SnGe3C4, sheet
functional: SevenNet-0 (machine-learned potential)
remark: doubtful: the cell and its end members may not have kept one structure
mixing enthalpy ΔH_mix with respect to GeC and SnC in the same 2D structure: 14.59 meV atom⁻¹

SnGeC2, sheet
functional: HSE
remark: doubtful: it includes the strain energy of another functional's geometry
mixing enthalpy ΔH_mix with respect to GeC and SnC in the same 2D structure: 52.40 meV atom⁻¹